Computed values

TiN(111), with a full layer of NH in the places of the next N, C atom (in C2H5Zn; bonded to 2 H, C and Zn) of the adsorbed product of the step N-H* + ZnEt2 → N-ZnEt* + C2H6, coverage 1.08 per nm²; r2SCAN ΔSCF on r2SCAN+rVV10 geometries (remark: not checked against measurements; an idealized termination; the product may have lower forms; the hole is probably overscreened in this small cell); core-level C 1s binding-energy shift (relative to C bonded to 2 H, C and Zn in gaseous ZnEt2, after adding the adsorbate-free surface's work function) -2.30 eV; final-state (screening) part of the C 1s shift (relative to C bonded to 2 H, C and Zn in gaseous ZnEt2, after adding the adsorbate-free surface's work function) -1.43 eV
α-cristobalite SiO2(101) with 4.9 single silanols per nm², C atom (in a molecule with no bond to the surface; bonded to 4 C) of intact adsorbed dicobalt hexacarbonyl tert-butylacetylene, coverage 0.61 per nm²; PBEsol ΔSCF on r2SCAN+rVV10 geometries (remark: not checked against measurements); core-level C 1s binding-energy shift (relative to C bonded to 4 C in gaseous CCTBA) -0.49 eV
heterostructure of SiO₂ on 4H-SiC with (11̄00) substrate orientation, C atom (bonded to 4 Si at 1.84 to 1.91 Å; 3.2 Å from the defect's centre; 1.9 Å into the 4H-SiC from the interface) at a C vacancy (charge -2; 3.7 Å into the 4H-SiC from the interface) in a stack; HSE06 ΔSCF (remark: atoms' shifts narrowly missed their lab check; one small model of the interface); C 1s BE shift (reference: mean peak position inside defect-free 4H-SiC) -1.00 eV
bare Co(0001) slab, C atom (bonded to 3 H and C) of intact adsorbed EtI, surface concentration Γ = 1.19 nm⁻²; r2SCAN ΔSCF on r2SCAN+rVV10 geometries (remark: not checked against measurements; at best metastable, as a reacted form is lower; the hole is probably overscreened in this small cell); core-level C 1s binding-energy shift (relative to C bonded to 3 H and C in gaseous EtI, after adding the adsorbate-free surface's work function) -1.03 eV; final-state (screening) part of the C 1s shift (relative to C bonded to 3 H and C in gaseous EtI, after adding the adsorbate-free surface's work function) -2.13 eV
fluorinated monoclinic HfO2(-111), with 18.3 F per nm², C atom (bonded to H and 2 C, and to Hf of the surface) of intact adsorbed MgCp2, coverage 0.76 per nm²; HSE06 ΔSCF on r2SCAN+rVV10 geometries (remark: not checked against measurements; the surface is metastable, as it has a lower form; partly dissociated, with a bond stretched by over 18%; a bond of the surface opens); carbon 1s core-electron binding energy shift (ΔCEBE) relative to the C site bonded to H, 2 C and Mg in a free magnesocene molecule 1.35 eV
ruthenium (0001) bearing a complete H adlayer in the fcc positions, C atom (bonded to 3 H and C; one of 4 alike) of intact adsorbed SiH2(NEt2)2, surface concentration Γ = 0.63 nm⁻²; r2SCAN ΔSCF on r2SCAN+rVV10 geometries (remark: not checked against measurements; at best metastable, as a reacted form is lower); core-level C 1s binding-energy shift (relative to C bonded to 3 H and C in gaseous SiH2(NEt2)2, after adding the adsorbate-free surface's work function) -0.56 eV; initial-state part of the C 1s shift (relative to C bonded to 3 H and C in gaseous SiH2(NEt2)2, after adding the adsorbate-free surface's work function) 1.07 eV; final-state (screening) part of the C 1s shift (relative to C bonded to 3 H and C in gaseous SiH2(NEt2)2, after adding the adsorbate-free surface's work function) -1.63 eV
bare W(110) slab, C atom (bonded to 3 H and Ga) of intact adsorbed GaMe3, surface concentration Γ = 0.88 nm⁻²; PBEsol ΔSCF on r2SCAN+rVV10 geometries (remark: not checked against measurements; at best metastable, as a reacted form is lower); ΔBE(C 1s) vs. C bonded to 3 H and Ga in GaMe3(g) (adsorbate-free surface work function added) -1.34 eV
AlN(0001) surface with three F atoms per four surface Al atoms, C atom (bonded to 2 C and N) of intact adsorbed aniline, surface concentration Γ = 1.00 nm⁻²; PBEsol ΔSCF on r2SCAN+rVV10 geometries (remark: not checked against measurements; the slab has an unscreened polarization field; a bond of the surface opens); C 1s core-electron binding energy shift (ΔCEBE) relative to C bonded to N and 2 C in an isolated aniline molecule 1.32 eV